1. the reaction Rh(Me-amd)(CO)2* + O* → Rh(CH3NC(CH3)NCH2)(CO)2* + OH* on Rh(111) precovered with 10.2 O per nm², 1.57 nm² cell, Me-amd: N,N'-dimethylacetamidinate: rev-vdW-DF2 (remark: the barrier may be too high, as the path starts above the reactants' lowest state) breaking C-H bond distance at the TS 1.35 Å, d_TS(H-O), forming bond 1.24 Å, absolute value of the transition-state imaginary frequency, frozen slab 1223 cm^-1, net adsorbate charge at the transition state from Bader analysis 0.08 e, ZPE(TS) − ZPE(reactant state) -0.18 eV
2. wurtzite GaN (P63mc), Pb on Ga's site, charge -1, no free-carrier scattering, averaged over directions: PBEsol (partly with r2SCAN force constants) + T-matrix and Boltzmann transport (remark: the same calculation in r2SCAN missed its lab check on dopants that give free carriers; the defect's scattering is probably a little low) defect density threshold for 10% suppression of κ_ph at T = 300 K 1.6e+18 per cm³, defect density threshold for 50% suppression of κ_ph at T = 300 K 3.6e+19 per cm³
3. indium gallium zinc oxide (No. 10), Al substituting for Ga neighboring interstitial O, cation-ordered cell, M = 1 μB at charge -1, M = 0 μB at charge -2, metastable structure in charge state -2: HSE06 (remark: one charge is never the lowest (negative U); the pair isn't bound at some charges; one vibration describes it poorly; such values missed their lab check) Huang-Rhys parameter for charge state -1, from the relaxed geometry of charge state -2 53, effective harmonic phonon energy of the q = -1 potential energy curve in the -1/-2 configuration coordinate diagram 22 meV, Huang-Rhys parameter for charge state -2, from the relaxed geometry of charge state -1 55, effective harmonic phonon energy of the q = -2 potential energy curve in the -1/-2 configuration coordinate diagram 32 meV, emission bandwidth at 0 K for hole capture by a center of charge -2 0.37 eV
4. hydrogenated amorphous silicon carbonitride (SiCN:H) with 21% H (modelled as Si46N32C26H28), reaction Si-H + H2 → Si-H + H2 of one molecule with one Si-H bond, at one 1.46 Å bond picked for a low product, with the attacked Si bonded to 1 H, 2 N and 1 C, and the leaving H to 1 Si, at the transition state: r2SCAN+rVV10 (remark: the glass is a bond-switching model; other bonds change too) attacked-Si Bader charge 2.96 e, leaving H Bader charge -0.50 e, Bader charge of the molecule-derived attacking H -0.31 e, transferred-H Bader charge 0.06 e